1. Y3In2Ga3O12 (Ia-3d), (100) surface: r²SCAN (remark: may be polar) surface energy per unit area 2.02 J m-2
2. tetragonal Fe3Pt4Ga (P4/mmm), (001) facet: r²SCAN surface energy per unit area 1.79 J m-2
3. trigonal MgZn2As2 (P-3m1), (10-11) facet: r2SCAN+rVV10 surface energy per unit area 0.62 J m-2
4. orthorhombic HfVAs (Pnma), (210) facet: r²SCAN surface energy per unit area 1.68 J m-2
5. orthorhombic Ge2SiO6 (Ibam), (110) facet: r²SCAN surface energy per unit area 1.07 J m-2
6. trigonal ThAl4C4 (P-3m1), (01-11) facet: r²SCAN surface energy per unit area 1.48 J m-2
7. hexagonal MgPtCd (P6_3/mmc), (21-30) facet: r²SCAN surface energy per unit area 1.07 J m-2
8. CaAcZn2 (Fm-3m), (110) surface: r²SCAN surface energy per unit area 0.79 J m-2